At the DFT-r2SCAN level, GaPtZr [P6₃/mmc] shows a unit-cell parameter a of 4.451 angstrom, a lattice constant c of 6.004 angstrom, a density ρ of 11.48 g/cm3, a mean NN distance of 2.705 angstrom, a shortest bond length from Pt to its first coordination sphere of 2.570 angstrom and a maximum first-shell Pt–neighbour separation r_max of 2.570 angstrom.
According to HSEsol, SbScY [P4/nmm] has a second-order elastic constant C33 of 173.8 GPa, a second-order elastic constant C44 of 45.61 GPa, a Poisson's ratio (Hill) of 0.238, an aggregate compressional wave velocity VP of 5.082 km s⁻¹, a vt (polycrystal) of 2.982 km s⁻¹ and a Debye temperature from elastic constants of 337.6 K.
According to DFT-PBEsol, As₃Ga₃InP [P3m1] has an atomic volume of 23 Å^3/atom.
At the MACE-MPA-0 (machine-learned potential) level, Au₂O₈Pb₅ [I4/mmm] (remark: without LO-TO splitting) shows an ω_max(Γ) of 466 cm⁻¹.
According to r²SCAN+D3(BJ), CuC₂NH₂Br [P-1] (+1.2% (010) biaxial strain) has a wavenumber of the lowest-lying optical phonon at the Brillouin zone centre (negative if imaginary) of 46.17 cm⁻¹.
At the MACE-MPA-0 (machine-learned potential) level, LaPb₂ [I4₁/amd] shows a wavenumber of the lowest-lying optical phonon at the Brillouin zone centre (negative if imaginary) of -35.90 cm⁻¹.
According to DFT-PBEsol, Co₂Ge₂Si [P-3m1] has a formation energy of -0.3 eV per atom.
According to DFT-PBEsol, IrPtSi₂ [Pmn2₁] has an atomic volume of 14 Å^3/atom.
At the DFT-PBEsol level, CaGaLiNi [R3m] shows a bulk elastic modulus of 49 GPa.
At the DFT-r2SCAN level, Br₆CsHgSc [P312] (under 1 GPa pressure) shows a wavenumber of the lowest-lying optical phonon at the Brillouin zone centre (negative if imaginary) of 14.55 cm⁻¹, an orientationally averaged electronic relative permittivity εr,∞ of 3.412, a zero-frequency electronic refractive index (directional average) of 1.847 and a birefringence Δn (ne − no) of -0.198.
At the DFT-r2SCAN level, Ag₃AuC₄N₄S₄ [Pm] shows a calculated energy band gap of 2.2 eV.
At the r²SCAN+D3(BJ)-ATM level, Hg₃MgTe₅Zn [R3m] (under 4.5 GPa pressure) shows an atomic volume of 31 Å^3/atom.
According to DFT-r2SCAN, CoIn₄IrSr₂ [Amm2] has a wavenumber of the lowest-lying optical phonon at the Brillouin zone centre (negative if imaginary) of 72.07 cm⁻¹.
According to r²SCAN+D3(BJ), Ag₂CaO₄ [I4₁/a] has a formation energy of -1.1 eV per atom.
According to rMS-RPBEl, Ag₃FrP₂Rb₂ [R-3m] has an atomic volume of 32 Å^3/atom.
At the DFT-PBEsol level, HfO₂Sc [P6₃/mmc] shows a basal-plane ρe-ph at 300 K of 39.35 micro-ohm cm, a phonon-limited resistivity along the c axis at 300 K of 23.82 micro-ohm cm, an electron-phonon coupling constant λ of 0.666 and a mean free path le of conduction electrons at 300 K of 3.489 nm.
At the HISS level, MgRhSb [F-43m] shows a N(E) within ~0.2 eV of EF of 0.436 states/eV per atom and an average Fermi velocity of 9.643 10⁵ m/s.
According to DD-r²SCANH, F₆GaLiRb₂ [Fm-3m] has a calculated minimum direct band gap of 12.57 eV.
At the DFT-HSE06 level, CuNiSb₂Sr₂ [P-6m2] shows an atomic volume of 26 Å^3/atom.
At the MACE-MPA-0 (machine-learned potential) level, BaLa2SnO6 [R3] shows a bulk elastic modulus of 96 GPa.
According to DFT-HSE06, Mg4SSeTe2 [R3m] has a calculated minimum direct band gap of 2.446 eV.
According to DFT-r2SCAN, Cu₂HfMgTe₄ [I-42m] has a wavenumber of the lowest-lying optical phonon at the Brillouin zone centre (negative if imaginary) of 45.87 cm⁻¹.
At the HISS+SOC level, In3GaP2Sb2 [Pmm2] shows an atomic volume of 28 Å^3/atom.
According to HISS, CdFr₂H₄ [I4/mmm] has a wavenumber of the lowest-lying optical phonon at the Brillouin zone centre (negative if imaginary) of -200.6 cm⁻¹.